Cr2AsPS8 (Cm) by SevenNet-0 (machine-learned potential) (remark: doubtful: it includes the strain energy of another functional's geometry) => energy of mixing from CrPS4 and CrAsS4 in the C2/m structure 4.450 meV/atom